With r2SCAN, we obtain for an O atom (bonded to 1 In and 3 Zn; 3.93 Å from the defect) at an O vacancy (charge 0; the missing O was bonded to 2 In, 1 Ga and 1 Zn; nearest metals Zn at 1.8 Å, In at 1.9 Å, In at 2.7 Å, Ga at 3.3 Å and Ga at 3.5 Å) in a-InGaZnO₄ obtained at a quenching rate of 270 K ps⁻¹ (remark: such values missed their lab check; a learned potential made the glass; includes a lasting rearrangement of the glass) an oxygen-17 quadrupolar coupling C_Q of -2.60 MHz and a η_Q of 0.64.